Calculated properties

crystal & symmetry & case & method & remark & incompressibility [GPa] & measured \\
\hline
Nb2Mo3Si & Cmmm & - & PET-OMat-S (machine-learned potential) & - & 204 & - \\
Zn3CdS2Se2 & Cm & - & PBEsol & - & 66 & - \\
LaY2Tl3Se6 & C2/m & - & PBEsol & - & 43 & - \\
marcasite FeS2 & - & pressure: 8 GPa & PBEsol & - & 211 & FeS2 (marcasite, Pnnm) at ambient pressure: bulk modulus = 146.5 GPa (298 K, DAC XRD compression) \\
Cd2HgSSe2 & Cmc21 & - & PBEsol & - & 54 & - \\
NbPdCu4 & F-43m & - & PET-OMat-S (machine-learned potential) & - & 163 & - \\
Cs2LaBiS4 & P2/m & - & PBEsol & - & 41 & - \\
Al4Ga4P3As4Sb & Pm & - & PET-OMat-S+D3(BJ) (machine-learned potential) & - & 71 & - \\
AgCu2I4 & P-42m & - & PBEsol & - & 24 & - \\
Ta6VCr2Co3 & Immm & - & PBEsol & - & 233 & - \\
ScInN2 & P2/m & - & PBEsol & - & 195 & - \\
ScNbP2 & R-3m & - & MACE-MPA-0 (machine-learned potential) & - & 117 & - \\
Ag2Zn2AlGaS6 & P1 & - & PBEsol & - & 74 & - \\
MnNi5 & Cmmm & - & PBEsol & - & 209 & - \\
Pt10CuNi & Imm2 & - & r²SCAN & doubtful & 244 & - \\
K3La2TbS6 & C2/m & - & r²SCAN & - & 42 & - \\
CoGaS & Pmn21 & - & PET-OMat-S (machine-learned potential) & - & 103 & - \\
In3BN2SbP & Cm & - & PBEsol & - & 87 & - \\
Ga5NP4 & Imm2 & - & GFN1-xTB (tight binding) & - & 71 & - \\
NaCaLuH6 & P-6 & - & PET-OMat-S (machine-learned potential) & - & 51 & - \\
Ni2PtTe6 & R-3 & - & r²SCAN & - & 45 & - \\
TaW2Nb2 & I4/mmm & - & MACE-MPA-0 (machine-learned potential) & - & 252 & - \\
La2GaSn2Ge & P-6m2 & - & PET-OMat-S (machine-learned potential) & - & 51 & - \\
TaV2W2Mo & Amm2 & - & PBEsol & - & 251 & - \\
Ag4Cd2InGa & Cmmm & - & PET-OMat-S (machine-learned potential) & - & 62 & - \\
RbCaSbI6 & P312 & - & PET-OMAD-S (machine-learned potential) & - & 9 & - \\
Cd6S5Te & Cm & - & Stillinger-Weber (force field) & - & 58 & - \\
MgCdGe2P4 & I-4 & - & PET-OMAD-S (machine-learned potential) & - & 70 & - \\
InGa3PSbAs2 & Pmm2 & - & PBEsol & - & 63 & - \\
CsKPb2O3 & C2 & - & HSE06 & - & 18 & - \\
SrAuP & P-6m2 & - & SevenNet-l3i5 (machine-learned potential) & - & 59 & - \\
Pt3S5O & R3 & - & HSE06+D3(BJ) & - & 67 & - \\